Computed values

| compound | space group | theory | electronic density of states near the Fermi level (within about 0.4 eV) [states/eV per atom] |
|---|---|---|---|
| rhombohedral Mg3TiTa3N8 | R-3m, no. 166 | r²SCAN+SOC | 0.169 |